4H-SiC (P6$_{3}$mc, No. 186), O interstitial, 4H polytype, charge +1, spin 1/2, about Cs symmetry, nucleus: C with 1 O at 1.39 Å and 2 Si at 1.81 Å, with the most spin by HSE06 hybrid DFT → principal ¹³C hyperfine value (smallest in size) 2.66 MHz, principal ¹³C hyperfine value (middle in size) 6.21 MHz, principal ¹³C hyperfine value (largest in size) 215 MHz, core-polarization part of the isotropic ¹³C hyperfine coupling -80.3 MHz
C (Fd$\bar{3}$m, No. 227), O-vacancy complex ($\mathrm{O_{C}}$–$\mathrm{V_{C}}$), charge 0, spin 1, about C3v symmetry, nucleus: C with 4 C at 1.49 to 1.55 Å, 1.49 Å from the atom with the most spin, mean of 3 alike by HSE06 hybrid DFT → principal ¹³C hyperfine value (smallest in size) -8.76 MHz, principal ¹³C hyperfine value (middle in size) -10.6 MHz, principal ¹³C hyperfine value (largest in size) -10.8 MHz, core-polarization part of the isotropic ¹³C hyperfine coupling 1.24 MHz